Simulation summary

compound  system  theory  quadrupole coupling eQVzz/h of ²⁵Mg [MHz]  net spin on the atom (in its Voronoi cell) [electrons]
MgO  Os_Mg defect, charge +1, spin 1/2, about D4h symmetry, nucleus: Mg with 6 O at 2.07 to 2.13 Å, 3.02 Å from the atom with the most spin, mean of 4 alike  PBEsol on HSE06 geometries  -1.79  0.004